Calculated properties

## AlMo (Cm)
AM05 results
remark: doubtful: it includes the strain energy of another functional's geometry
E_f: -0.13 eV per atom

## TaAlCo4 (F-43m)
r2SCAN+rVV10 results
E_f: -0.09 eV per atom

## SnCdF6 (Fm-3m)
DFT-r2SCAN results
E_f: -2.63 eV per atom

## AgCu (I41/amd)
MS1 results
remark: doubtful: it includes the strain energy of another functional's geometry
E_f: 0.11 eV per atom

## ZrCo5 (F-43m)
DFT (LDA) results
E_f: -0.16 eV per atom

## HfCaSb2 (R3m)
optB86b-vdW results
remark: doubtful: it includes the strain energy of another functional's geometry
E_f: -0.71 eV per atom

## BNT (C2/m)
DFT-r2SCAN results
E_f: -2.58 eV per atom

## Ti4RuAlC2 (P-6m2)
DFT-PBEsol results
E_f: -0.68 eV per atom